First-principles data

formula  symmetry  functional  result
Zr₄MgSc₃  P-1, #2  r²SCAN  V/N 24 Å³ per atom
IrY₂B₁₀  Pbam, #55  r²SCAN  C_abs/V of a small sphere in water (400–700 nm) 11 μm²/μm³; C_abs/V of a small sphere in water (700–1350 nm) 8.0 μm²/μm³
ordered ZrGe₀.₇₅Si₀.₂₅  Pm, #6  r²SCAN  stiffness coefficient c46 2.6 GPa
spinel magnesium thiochromite  -  r²SCAN  bandgap pressure coefficient α_P -5.3 meV/GPa; calculated volume deformation potential of the band gap a_V 0.47 eV; calculated direct band gap deformation potential ∂E_g,dir/∂ln V 1.05 eV; logarithmic volume derivative of the magnetic moment 0.37; bulk modulus under hydrostatic loading 88.5 GPa
Au₂IrCa₈  Cm, #8  r²SCAN  calculated band gap with SOC 0.00 eV
Ca2YW2O8(AsO4)  I41/a  GW (G₀W₀@r²SCAN)  quasiparticle renormalization factor Z at the VBM 0.77; renormalisation factor Z at the conduction-band minimum 0.81; calculated band gap with SOC 6.28 eV
ScAuBa₂O₆  R-3m, #166  r²SCAN  r²SCAN energy gap without spin-orbit interaction 2.43 eV
SmCrO₄ (samarium chromate(V))  I4₁22, #98  r²SCAN+U  Cr-site V_zz 10.0 ×10²¹ V/m²; Cr quadrupolar asymmetry parameter η_Q 0.01; magnitude of e²qQ/h at the Cr site 36.3 MHz; maximum chromium nuclear quadrupole resonance (NQR) frequency 18.1 MHz; O-site V_zz -4.38 ×10²¹ V/m²; O quadrupolar asymmetry parameter η_Q 0.93
Al₂AuCu₈  C2/m, #12  r²SCAN  N(E_F) including spin-orbit coupling 0.29 per eV per atom
V₂BaK₄S₈  Ibam, #72  r²SCAN+rVV10  Ba-site V_zz 3.31 ×10²¹ V/m²; Ba quadrupolar asymmetry parameter η_Q 0.72; magnitude of e²qQ/h at the Ba site 18.9 MHz; maximum barium nuclear quadrupole resonance (NQR) frequency 10.2 MHz; V-site V_zz 1.18 ×10²¹ V/m²; V quadrupolar asymmetry parameter η_Q 0.95
Ga₃Pd₄MgLa₂  P-4m2, #115  r²SCAN  real part of the relative permittivity at 633 nm -6.9; imaginary part of the dielectric function at 633 nm 8.8
Au₆PtPdBa₂  C2/m, #12  r²SCAN  5p orbital population per Ba atom (occupied states) 6.0; normalized first moment of the occupied Ba 5p projected density of states about E_F -13.82 eV; 4d orbital population per Pd atom (occupied states) 9.5; normalized first moment of the occupied Pd 4d projected density of states about E_F -2.35 eV; 5d orbital population per Pt atom (occupied states) 9.3; normalized first moment of the occupied Pt 5d projected density of states about E_F -2.58 eV
IrTeCl₂  C2/m, #12  HSE06  calculated E_gap 1.9 eV
AlHf₄C₂Sb  P-6m2, #187  r²SCAN  CIE 1976 lightness 77; CIELAB red-green coordinate a* 0.00; b* coordinate in CIELAB colour space 9; colour coordinate C* (CIELAB) 9
ScAcRb₂S₄  P2/m, #10  r²SCAN+rVV10 shifted to the HSE06 gap  refractive index at 589 nm approximately along c* 2.19; refractive index n_b at 589 nm 2.32; refractive index at 589 nm for light polarized at 3° to a 2.34
InNbTaC  P-6m2, #187  r²SCAN  magnitude of e²qQ/h at the Nb site 31.4 MHz; maximum niobium nuclear quadrupole resonance (NQR) frequency 5.24 MHz; C-site V_zz 0.14 ×10²¹ V/m²; C quadrupolar asymmetry parameter η_Q 0.00